Relaxed structures from a DFT study of Ge on La's site next to interstitial H in La2O3 (P-3m1)

They can include metastable forms, forms that only their symmetry keeps from distorting, and reference structures, such as a clean host or a free molecule. Many lattices were held, and may come from another functional. Learned potentials proposed many of the starting structures, and made any amorphous part.

A supercell with the defect (1 Ge, 1 H, 27 La and 42 O atoms, charge +2), relaxed in r2SCAN:
71
Lattice="9.8381 -3.408 0 1.9676 -10.224 -6.127 -1.9676 10.224 -6.127" pbc="T T T"
La 7.805 -4.501 -10.78
La 1.95 -1.214 -10.793
La 5.902 -1.217 -10.764
La 0.003 2.233 -10.665
O 3.955 -2.773 -10.209
O 9.789 -5.641 -10.06
O 1.951 1.072 -10.06
O 5.89 1.074 -10.072
Ge 3.958 -4.532 -10.014
O 7.874 -2.274 -10.008
O 9.975 -8.011 -8.395
O 5.925 -7.898 -8.338
O 7.778 -4.612 -8.323
O 2.046 -1.228 -8.341
O 5.831 -1.193 -8.286
O 3.937 2.256 -8.276
O 7.809 2.267 -8.285
O 3.89 -4.616 -8.224
O -0.011 2.282 -8.242
La 7.922 -9.058 -7.676
La 9.843 -5.7 -7.666
La 1.953 1.055 -7.665
La 7.859 -2.317 -7.627
La 5.873 1.096 -7.648
La -0.055 4.594 -7.608
La 3.976 4.575 -7.633
La 3.932 -2.289 -7.472
La 1.918 -5.715 -7.363
La 5.936 -5.723 -7.446
O 2.032 3.217 -6.272
O 7.886 -6.857 -6.192
O 9.838 -3.424 -6.188
O 4.239 7.035 -6.238
O -0.309 7.053 -6.242
O 11.788 -13.584 -6.137
O 9.845 -10.206 -6.135
O 3.922 -6.862 -6.126
O 5.852 -3.475 -6.148
O 2.005 -3.438 -6.136
O 3.941 -0.017 -6.098
O 7.949 0.079 -6.053
O 5.905 -10.351 -6.025
O 5.805 3.497 -6.015
H 1.842 3.912 -5.616
La -0.031 2.257 -4.65
La 7.926 2.353 -4.685
La 5.886 -8.03 -4.568
La 9.795 -7.958 -4.56
La 7.876 -4.55 -4.61
La 1.981 -1.121 -4.591
La 5.901 -1.094 -4.589
La 3.973 2.269 -4.619
La 3.94 -4.544 -4.512
O 0.575 4.784 -4.44
O 3.494 4.788 -4.176
O 5.907 -5.723 -3.979
O 9.851 -5.677 -3.994
O 7.881 -2.261 -4.031
O 1.959 1.185 -4.001
O 5.934 1.2 -3.991
O 1.948 -5.676 -3.944
O 3.948 -2.278 -3.944
O 0.01 2.42 -2.281
O 7.846 -4.524 -2.239
O 1.999 -1.056 -2.203
O 5.883 -1.07 -2.214
O 3.935 -4.543 -2.085
La 1.937 1.195 -1.55
La 9.851 -5.621 -1.543
La 3.941 -2.252 -1.454
La 7.866 -2.247 -1.538

A supercell with the defect (1 Ge, 1 H, 27 La and 42 O atoms, charge +2), relaxed in HSE06:
71
Lattice="9.8381 -3.408 0 1.9676 -10.224 -6.127 -1.9676 10.224 -6.127" pbc="T T T"
La 7.797 -4.496 -10.777
La 1.952 -1.221 -10.787
La 5.899 -1.224 -10.758
La 0.007 2.234 -10.656
O 3.961 -2.79 -10.192
O 9.779 -5.63 -10.054
O 1.947 1.071 -10.055
O 5.89 1.076 -10.073
Ge 3.964 -4.542 -10.004
O 7.882 -2.27 -10.004
O 9.979 -8.003 -8.403
O 5.921 -7.908 -8.333
O 7.773 -4.609 -8.324
O 2.047 -1.231 -8.336
O 5.834 -1.195 -8.281
O 3.938 2.245 -8.285
O 7.805 2.27 -8.285
O 3.882 -4.629 -8.223
O -0.01 2.284 -8.242
La 7.936 -9.044 -7.693
La 9.836 -5.692 -7.68
La 1.949 1.049 -7.671
La 5.87 1.088 -7.665
La 7.862 -2.325 -7.641
La -0.062 4.59 -7.621
La 3.973 4.558 -7.65
La 3.931 -2.3 -7.476
La 1.911 -5.716 -7.356
La 5.937 -5.727 -7.448
O 2.051 3.208 -6.272
O 11.787 -13.567 -6.161
O 7.883 -6.854 -6.205
O 9.832 -3.423 -6.201
O -0.352 7.081 -6.22
O 4.259 7.07 -6.223
O 9.857 -10.182 -6.144
O 3.906 -6.879 -6.129
O 5.839 -3.498 -6.149
O 2.025 -3.448 -6.124
O 3.945 -0.027 -6.093
O 5.903 -10.402 -5.991
O 7.967 0.098 -6.044
O 5.772 3.511 -6.003
H 1.822 3.897 -5.626
La 7.922 2.367 -4.688
La 5.88 -8.041 -4.56
La 7.868 -4.552 -4.6
La 1.984 -1.123 -4.584
La 5.899 -1.084 -4.58
La -0.04 2.254 -4.649
La 3.969 2.27 -4.61
La 9.795 -7.957 -4.548
La 3.938 -4.538 -4.499
O 0.603 4.783 -4.467
O 3.503 4.794 -4.152
O 5.901 -5.734 -3.977
O 9.848 -5.673 -3.995
O 7.874 -2.264 -4.037
O 1.95 1.181 -4.003
O 5.933 1.206 -3.991
O 1.947 -5.674 -3.935
O 3.952 -2.274 -3.938
O 0.001 2.425 -2.293
O 7.836 -4.526 -2.24
O 2 -1.055 -2.209
O 5.885 -1.058 -2.217
O 3.933 -4.535 -2.077
La 9.853 -5.609 -1.553
La 1.917 1.204 -1.567
La 3.947 -2.235 -1.469
La 7.862 -2.248 -1.543

A supercell with the defect (1 Ge, 1 H, 27 La and 42 O atoms, charge +2), relaxed in PBEsol:
71
Lattice="9.8381 -3.408 0 1.9676 -10.224 -6.127 -1.9676 10.224 -6.127" pbc="T T T"
La 7.812 -4.492 -10.773
La 1.952 -1.216 -10.784
La 5.9 -1.222 -10.759
La 0.006 2.229 -10.649
O 3.964 -2.773 -10.192
O 5.893 1.075 -10.062
O 9.784 -5.632 -10.041
Ge 3.98 -4.547 -10.038
O 7.882 -2.269 -9.992
O 1.95 1.078 -10.048
O 9.984 -8.004 -8.407
O 5.918 -7.912 -8.333
O 7.79 -4.601 -8.307
O 2.04 -1.228 -8.329
O 5.832 -1.2 -8.277
O 3.947 2.246 -8.287
O 7.812 2.271 -8.285
O 3.847 -4.647 -8.245
O -0.012 2.286 -8.239
La 7.936 -9.039 -7.691
La 9.84 -5.7 -7.675
La 1.956 1.058 -7.663
La 5.874 1.081 -7.66
La 7.86 -2.321 -7.634
La -0.06 4.588 -7.611
La 3.969 4.555 -7.648
La 5.927 -5.72 -7.467
La 3.924 -2.317 -7.486
La 1.906 -5.722 -7.322
O 2.083 3.197 -6.279
O 7.877 -6.862 -6.204
O 5.804 -3.521 -6.163
O -0.001 0.014 -6.17
O -0.363 7.1 -6.21
O 4.267 7.067 -6.213
O 11.779 -13.568 -6.147
O 9.842 -10.191 -6.139
O 3.904 -6.876 -6.138
O 2.036 -3.453 -6.128
O 3.944 -0.02 -6.081
O 7.957 0.097 -6.05
O 5.905 -10.401 -5.981
O 5.805 3.505 -5.989
H 1.751 3.887 -5.633
La -0.048 2.233 -4.659
La 7.901 2.377 -4.698
La 5.885 -8.04 -4.563
La 7.863 -4.558 -4.604
La 1.984 -1.112 -4.587
La 5.888 -1.075 -4.582
La 3.964 2.277 -4.61
O 0.653 4.757 -4.59
La 9.793 -7.958 -4.542
La 3.938 -4.534 -4.498
O 3.553 4.79 -4.116
O 5.897 -5.734 -3.963
O 9.846 -5.672 -4
O 7.856 -2.27 -4.039
O 1.949 1.186 -3.991
O 5.931 1.207 -3.984
O 1.945 -5.677 -3.936
O 3.948 -2.268 -3.929
O -0.008 2.429 -2.298
O 7.836 -4.526 -2.245
O 5.879 -1.058 -2.218
O 1.996 -1.049 -2.211
O 3.932 -4.531 -2.076
La 9.85 -5.606 -1.553
La 1.912 1.214 -1.567
La 3.94 -2.226 -1.471
La 7.856 -2.246 -1.546

A supercell with the defect (1 Ge, 1 H, 27 La and 42 O atoms, charge +2), relaxed in RPBE:
71
Lattice="9.8381 -3.408 0 1.9676 -10.224 -6.127 -1.9676 10.224 -6.127" pbc="T T T"
La 7.814 -4.501 -10.779
La 1.952 -1.21 -10.795
La 5.905 -1.211 -10.766
La 0.004 2.232 -10.66
O 3.958 -2.758 -10.232
O 9.791 -5.639 -10.058
O 1.951 1.075 -10.058
O 5.892 1.075 -10.071
Ge 3.967 -4.533 -10.041
O 7.875 -2.272 -10.008
O 9.983 -8.014 -8.402
O 5.925 -7.898 -8.334
O 7.785 -4.612 -8.316
O 2.048 -1.228 -8.339
O 5.83 -1.194 -8.284
O 3.941 2.254 -8.273
O 7.81 2.267 -8.277
O 3.874 -4.62 -8.234
O -0.013 2.283 -8.235
La 7.923 -9.053 -7.675
La 9.847 -5.703 -7.663
La 1.954 1.053 -7.662
La 7.856 -2.32 -7.625
La 5.873 1.092 -7.645
La -0.056 4.593 -7.604
La 3.975 4.574 -7.627
La 5.934 -5.72 -7.452
La 3.931 -2.293 -7.47
La 1.914 -5.717 -7.348
O 2.056 3.218 -6.275
O 7.89 -6.86 -6.191
O 5.843 -3.484 -6.155
O 9.839 -3.423 -6.181
O 4.234 7.033 -6.241
O -0.31 7.066 -6.237
O 11.789 -13.575 -6.138
O 9.842 -10.204 -6.131
O 3.92 -6.866 -6.128
O 2.004 -3.437 -6.134
O 3.941 -0.021 -6.094
O 5.908 -10.346 -6.017
O 7.945 0.077 -6.049
O 5.81 3.497 -6.007
H 1.788 3.902 -5.62
La -0.04 2.244 -4.654
La 7.92 2.356 -4.69
La 5.887 -8.032 -4.568
La 9.795 -7.957 -4.555
La 7.875 -4.557 -4.609
La 1.983 -1.119 -4.588
La 5.898 -1.089 -4.586
La 3.972 2.274 -4.617
La 3.941 -4.543 -4.506
O 0.588 4.771 -4.506
O 3.529 4.787 -4.166
O 5.905 -5.725 -3.975
O 9.853 -5.676 -3.993
O 7.872 -2.268 -4.033
O 1.957 1.186 -4.001
O 5.934 1.202 -3.991
O 1.949 -5.676 -3.943
O 3.949 -2.279 -3.941
O 0.003 2.427 -2.287
O 7.848 -4.527 -2.235
O 2.002 -1.05 -2.199
O 5.881 -1.066 -2.208
O 3.933 -4.54 -2.074
La 9.854 -5.617 -1.541
La 7.863 -2.248 -1.535
La 1.932 1.202 -1.55
La 3.941 -2.25 -1.447
